Q: What does DFT-PBE give for monoclinic Nb2Ni3Pt10 intermetallic in C2/m, No. 12?
A: The formation energy is -0.33 eV per atom.

Task: estimate the DFT (r2SCAN) result for the (001) face of tetragonal BaAl2Sn2 intermetallic in I4/mmm, No. 139 (same facet, different termination).
Answer: surface energy 0.73 J/m²

Task: estimate the DFT (r2SCAN) result for TiZn in P4/mmm.
Answer: largest atomic moment 0.76 μB, magnetisation 0.00 T, size of the spin polarisation at Fermi level 0.0 % and lead of parallel spins over the best other order -5.7 meV per magnetic atom

Task: estimate the r2SCAN+rVV10 result for cubic Ag4TiTe4 (silver titanium telluride) in P-43m, No. 215.
Answer: density 6.37 g/cm³ and cohesive energy 3.34 eV/atom

Task: estimate the r2SCAN+rVV10 result for trigonal GaAl intermetallic in P3m1, No. 156.
Answer: net magnetic moment 0.00 μB per atom

Q: What does r2SCAN give for WS2–MoS2 alloy (10% MoS2) doped with Nb to 10^20.55 cm⁻³, grown at 800 °C, anion share 0.85 and a hydrogen partial pressure of 10^−2 bar, with a post-growth anneal at 500 °C (remark: hydrogen from H2 or its compound with the anion, whichever gives it the lower chemical potential)?
A: The log10 of the holes per cm³ is 20.55, the acceptor level is 0.109 eV and the supersaturation is -0.0866 eV.

Task: estimate the r2SCAN+rVV10 result for the (10-10) face of trigonal NaAlS2 (sodium aluminum sulfide) in P3m1, No. 156 (remark: may be polar).
Answer: surface energy 0.24 J/m²

Task: estimate the DFT (r2SCAN) result for the (211) face of cubic CoAcO3 (cobalt actinium oxide) in Pm-3m, No. 221.
Answer: surface energy 1.10 J/m²

Q: What does RPBE give for tetragonal ZrPt5GaAl intermetallic in I4mm, No. 107 (compare: mixture)?
A: The band gap in RPBE is 0.00 eV.

Task: estimate the HSE06 defect energies in mass-action equilibrium result for nitrogen-doped Cu2O with a dopant concentration of 10^16 cm⁻³, annealed at 600 °C after growth at 1100 °C, an anion share of 0.55 and a hydrogen partial pressure of 10^0 bar (remark: hydrogen from H2 or its compound with the anion, whichever gives it the lower chemical potential).
Answer: log10 of the solubility per cm³ 15.56 and supersaturation 0.120 eV

Task: estimate the DFT-PBE result for an A-type CoSi2 contact on silicon doped to 2.5 × 10²⁰ cm⁻³ with 1/3 monolayer of phosphorus in atomic plane 0.
Answer: work of separation 2.40 J/m²

Task: estimate the DFT (r2SCAN) result for Pt6In2Sn2B in R-3m.
Answer: net magnetic moment 0.00 μB per atom